Calculated properties

Compound, Symmetry, Case, Functional, Remark, Result
the gas-phase dissociative electron attachment e⁻ + MoS2 → MoS + S⁻, -, -, r2SCAN-D4//ωB97X-D3(BJ), not checked against measurements, 0 K thermochemical limit for the reaction 2.63 eV
amorphous In-Ga-Zn-O (In:Ga:Zn = 1:2:1), -, "Ga atom (bonded to 4 O; 3.67 Å from the defect) at interstitial H (charge +1; as a hydroxyl; nearest metals Zn at 2.5 Å, Zn at 2.5 Å, Zn at 2.5 Å, Ga at 3.2 Å and Ga at 3.2 Å)", r2SCAN, "not checked against measurements; a learned potential made the glass; without the cell's charged background, about 0.2 eV higher per unit of positive charge; with the core hole its sign may differ", Ga 1s XPS binding energy shift (initial-state approximation) referenced to the mean of all Ga sites in the defect-free film -0.09 eV; initial-state Ga 1s core-level shift (CLS) from the same atom's binding energy in the pristine structure -0.03 eV
Al₂Cu, I4/mcm, "suspended (100)-oriented film, 0.5 nm in thickness,, 5-layer slab, Al-terminated on both sides, outermost Al–Al interlayer spacing 1.09 Å before relaxation, transport along [010] at 300 K", RPBE on rescaled r2SCAN geometries, not checked against measurements, conductance per unit width in the ballistic limit (Fermi energy shifted by -0.2 eV) 8.87 G₀/nm; conductance per unit width in the ballistic limit (Fermi energy shifted by -0.1 eV) 8.62 G₀/nm; conductance per unit width in the ballistic limit (Fermi energy shifted by +0.1 eV) 7.80 G₀/nm; conductance per unit width in the ballistic limit (Fermi energy shifted by +0.2 eV) 7.63 G₀/nm
the reactant complex of the gas-phase ligand exchange NbI5 + SiH3N(CH3)2 → Nb(N(CH3)2)I4 + SiH3I, -, singlet, ωB97X-D3(BJ), -, d(Nb–I) for the bond broken by the reaction 2.68 Å; bond order (Mayer) of the Nb–I bond broken on going from reactants to products 1.20; d(Si–N) for the bond broken by the reaction 1.80 Å; bond order (Mayer) of the Si–N bond broken on going from reactants to products 0.86; Nb–N distance (bond formed in the reaction) 2.54 Å; Mayer bond index of the Nb-N bond that the reaction creates 0.30
MoO₂Cl₂(ads) → MoO₂Cl(ads) + Cl(ads) on Mo(110) at a CH₃ precoverage of 7.1 nm⁻², -, slab cell with a surface area of 1.12 nm², RPBE//rev-vdW-DF2, "the layer rearranges into a higher form than its reference, and a lower one may exist", "activation energy from the adsorbed reactant 0.12 eV; E_TS relative to the gas-phase reactant 0.00 eV; transition-state destabilization relative to the clean surface, both energies referenced to the gas (positive = less stable) 2.40 eV"
H-covered Si(001)-2×1, -, "band of the bend of SiH bonded to three Si (the higher in wavenumber of 2 such; one mode per cell) at the reacting site after the step BH3(g) + H* → BH2* + H2(g) (at a surface Ge atom next to Si), 2.4 nm² cell", PBEsol, not checked against measurements; the product may have lower forms, infrared band strength per cell for out-of-plane polarisation 0.5 km/mol
the gas-phase reaction HfBr(NMe2)3 → Hf(NMe2)3 + Br, -, -, PBE0-D3(BJ), -, "d_reactant(Hf-Br), leaving ligand 2.546 Å; total Wiberg-Mayer bond index to the leaving ligand 0.84; relaxed stretching force constant of the bond being broken 164 N/m; Bader fragment charge of the leaving ligand before dissociation -0.70 e; unrelaxed electronic dissociation energy 503 kJ mol⁻¹"
"methylated amorphous SiO2 (a model of SiOCH), with 2.8 Si-CH3 and 1.4 OH per nm²", -, "H2O adsorbed on a full inhibitor layer of acetic acid (bound by AcOH + OH* → C2H3O2* + H2O; 0.7 per nm²), 1.45 nm² cell", HSE06-D3(BJ)//r2SCAN+rVV10, r2SCAN+rVV10 missed its lab check on layers' densities and losses; one patch of a glass that a learned potential made; the slab may have a lower form, ΔE_ads for the molecularly adsorbed state (negative = stable) -0.50 eV
ZnO (space group P63mc) doped with 1.2×10²¹ cm⁻³ La (2.78% of the Zn sublattice), -, "periodic charge-neutral doping, pristine r2SCAN lattice constants, SOC not included", TASK on r2SCAN geometries, the same calculation in HSE06 missed its lab check, "calculated ΔE_g (undoped host, same electron density, jellium background) -0.068 eV; upward shift of the absorption onset energy (pristine host, same electron density, uniform neutralising background) 1.225 eV; electron optical mass in the jellium-doped pure host at equal carrier density 0.458 m_0; bare free-carrier plasmon energy of the impurity-free host with the same number of added electrons in jellium 1.88 eV"
two-atom system of uncharged B and Cs in free space, -, "lowest-energy electronic solution found, vs. two non-interacting atoms", scalar-relativistic CCSD(T), not checked against measurements, two-body interaction energy at 2 Å separation 1.087 eV; two-body interaction energy at 2.2 Å separation 0.052 eV; two-body interaction energy at 2.4 Å separation -0.502 eV
O-vacancy defect near the interface of an amorphous HfO₂ film on amorphous SiO₂, -, "5.4 Å into the amorphous SiO2 from interface 1, total charge 0, reaction: Si-Si + H2 → Si-H + H-Si", r2SCAN, one path at one site in one model; the products have a lower arrangement; not checked against measurements, "final-state energy on the reaction path, measured from the unreacted neutral site and isolated H₂ 1.50 eV"
CH₃I on the mixed aluminum/cobalt-terminated CoAl (110) surface, -, -, optB88-vdW//rev-vdW-DF2, the same calculation in rev-vdW-DF2 missed its lab check on binding energies, "harmonic ΔG_ads at 200 °C, 10 Pa 0.19 eV; harmonic ΔG_ads at 300 °C, 10 Pa 0.41 eV; harmonic ΔG_ads at 400 °C, 10 Pa 0.64 eV"
Ni(CH2CHCH2)Cp adsorbed on Ni(111), -, -, rev-vdW-DF2, -, change in zero-point vibrational energy (ZPVE) upon adsorption -0.08 eV; total net Bader charge summed over the adsorbate atoms -0.11 e; adsorption-induced work function shift Δφ for a surface area of 0.85 nm² per adsorbate -1.60 eV; highest-frequency harmonic mode of the adsorbate 3111 cm^-1
the reaction SiN* → N* + Si* on Si-terminated tetragonal MoSi2(112), -, -, rev-vdW-DF2, this method missed its lab check; the surface itself rearranges; the saddle has no imaginary mode on a rigid slab, activation energy from the adsorbed reactant 0.56 eV
gaseous SiClI⁺, -, "doublet, cation of: chloroiodosilylene", ωB97X-D3(BJ), -, d(Si–Cl) 1.967 Å; d(Si–I) 2.325 Å; ∠Cl–Si–I 122 degrees
gaseous CHI2⁺, -, "singlet, cation of: diiodomethyl radical", ωB97X-D3(BJ), -, C partial atomic charge (Hirshfeld) 0.01 e; H partial atomic charge (Hirshfeld) 0.12 e; per-atom I Hirshfeld charge 0.44 e
electron-impact cracking of MnO₂F gas to MnOF⁺ + O + 2e⁻, -, -, r2SCAN-D4//ωB97X-D3(BJ), not checked against measurements; a ground state's spin is unsure, 0 K thermochemical limit for the reaction 14.63 eV
reaction Ru(acac)2(CO)2* → Ru(acac)2(CO)* + CO* on Ru(0001) precovered with 12.6 Si per nm², -, "1.59 nm² cell, acac: acetylacetonate", rev-vdW-DF2, this method missed its lab check on clean surfaces' barriers; the layer has a lower arrangement that the search missed; the search may have missed a lower arrangement of the layer; DFT didn't follow the whole path; it binds differently on the clean surface, "transition-state destabilization relative to the clean surface, both energies referenced to the gas (positive = less stable) 2.70 eV"
initially bare a-HfO₂ with 7.5 HCl adsorbed per nm², -, 1.20 nm² slab cell, r2SCAN+rVV10, "a rebuilt layer, which a real surface needn't reach; one patch of a glass that a learned potential made", "E_HOMO of the slab's top half (vs. vacuum level) -6.75 eV; lowest unoccupied state in the upper half of the slab, referenced to the vacuum level -3.30 eV"
a-Ta₂O₅ with a surface OH coverage of 4.7 per nm², -, "full inhibitor layer of ethanol (bound by EtOH + OH* → C2H5O* + H2O), 1.27 nm² slab cell, inhibitor loading 4.7 molecules/nm²", r2SCAN+rVV10, one patch of a glass that a learned potential made; the slab has a lower form, "largest opening diameter after removal of the most weakly bound molecule 3.1 Å; surface coverage θ from the molecules' van der Waals radii 0.81; diameter of the largest pinhole in the layer 2.3 Å; mean h_top of the molecules, measured from the surface 1.7 Å"
wurtzite Al0.83Sc0.17N with In on 16.7% of the cation sites, -, "stress-free, one quasi-random Al32Sc8In8N48 cell, uniform polarization reversal through the layered hexagonal structure", LDA, not checked against measurements, "polarization switching barrier 181.2 meV per formula unit; relative energy of the reversed state (initial state = 0, dopants not redistributed) -0.1 meV per formula unit; spontaneous polarization P_s (half the switched charge along c) 122.3 μC/cm2"
substitutional Ge on one Si site 1.5 Å below the Si-terminated IrSi(011) surface, -, unit cell with b < a < c, r2SCAN+rVV10 on rescaled rev-vdW-DF2 geometries, the same calculation in rev-vdW-DF2 missed its lab check on pure metals, "ΔE_sub (Ge from Ge(s), Si to Si(s)) 0.82 eV; impurity segregation energy, E(this site) − E(same site type 4.5 Å deep) -0.03 eV"
amorphous In-Ga-Zn oxide (In:Ga:Zn = 1:1:4), -, "O atom (bonded to 1 Ga and 3 Zn; 3.53 Å from the defect) at interstitial H (charge -1; as a hydroxyl; nearest metals Zn at 2.3 Å, In at 2.6 Å, Ga at 2.7 Å, In at 2.8 Å and Ga at 2.8 Å)", LAK on r2SCAN geometries, "such values missed their lab check; a learned potential made the glass; it may ionize in a larger cell; metals trap two of the electrons, and in HSE06 such forms are almost never as stable as charge +1", ¹⁷O NMR quadrupolar coupling parameter C_Q 1.96 MHz
"aqueous conversion of [Zr(C2O4)2(H2O)4] (square antiprismatic, singlet, ligand bound by 4 carboxyl O) to [Zr(C2O4)2(H2O)3] (capped octahedral, singlet, ligand bound by 4 carboxyl O)", -, "balanced by liquid water; ligand, in any protonation state: oxalate", r2SCAN-D4/SMD//B3LYP-D4 with no outer waters, not checked against measurements, standard free energy change ΔG° at 25 °C 11.1 kJ mol⁻¹